First-principles data

| Formula | Symmetry | Case | Theory | Remark | Result |
|---|---|---|---|---|---|
| tetragonal CaScTaIr2(100) slab | I-4m2, #119 | 4.3 Å film | HSE06 | doubtful: it includes the strain energy of another functional's geometry | surface energy 1.53 J/m2 |
| rhombohedral RhPt3(11-20) slab | R-3m, #166 | 5.5 Å film | HSE06 | - | calculated band gap 0.00 eV |
| monoclinic Cs2TaVCl12 | P2/m, #10 | - | r²SCAN | - | energy of mixing from CsVCl6 and CsTaCl6 in the C2/m structure 1.113 meV/atom |
| hexagonal GdCo4B | P6/mmm, #191 | - | BEEF-vdW | - | density of states within about 0.4 eV of the Fermi level 1.132 states/eV per atom; spin polarisation near the Fermi level -52.05 %; largest spin moment on one atom 6.686 μB |